DFT results

## hexagonal AgGeSc (space group P6̄m2, hexagonal)
r2SCAN results
mean atoms-in-molecules (AIM) charge on Sc: 1.57 e
mean atoms-in-molecules (AIM) charge on Ag: -0.80 e
mean atoms-in-molecules (AIM) charge on Ge: -0.78 e

## KGdCl4 (space group P-1)
r2SCAN+rVV10 results
mean atoms-in-molecules (AIM) charge on K: 0.87 e
mean atoms-in-molecules (AIM) charge on Gd: 2.12 e
mean atoms-in-molecules (AIM) charge on Cl: -0.75 e

## orthorhombic BeMnTe₃Tl (space group Cmcm, orthorhombic)
r2SCAN+rVV10 results
mean atoms-in-molecules (AIM) charge on Tl: 0.50 e
mean atoms-in-molecules (AIM) charge on Be: 1.54 e
mean atoms-in-molecules (AIM) charge on Mn: 0.98 e
mean atoms-in-molecules (AIM) charge on Te: -1.01 e

## monoclinic H₇K₂Ta (space group C2/c, monoclinic)
r2SCAN results
mean atoms-in-molecules (AIM) charge on K: 0.81 e
mean atoms-in-molecules (AIM) charge on Ta: 2.08 e
mean atoms-in-molecules (AIM) charge on H: -0.53 e

## CaMg5In2 (space group Immm)
r2SCAN results
mean atoms-in-molecules (AIM) charge on Ca: 1.30 e
mean atoms-in-molecules (AIM) charge on In: -2.80 e

## tetragonal BFeNO (space group P4/nmm, tetragonal)
r2SCAN results
mean atoms-in-molecules (AIM) charge on Fe: 0.91 e
mean atoms-in-molecules (AIM) charge on B: 2.28 e
mean atoms-in-molecules (AIM) charge on O: -1.52 e
mean atoms-in-molecules (AIM) charge on N: -1.67 e

## Ag5AuF4 (space group Cm)
r2SCAN results
mean atoms-in-molecules (AIM) charge on Ag: 0.55 e
mean atoms-in-molecules (AIM) charge on Au: 0.18 e
mean atoms-in-molecules (AIM) charge on F: -0.73 e

## orthorhombic Co₂Pt₂V (space group Cmcm, orthorhombic)
r2SCAN results
mean atoms-in-molecules (AIM) charge on V: 1.29 e
mean atoms-in-molecules (AIM) charge on Co: 0.22 e
mean atoms-in-molecules (AIM) charge on Pt: -0.86 e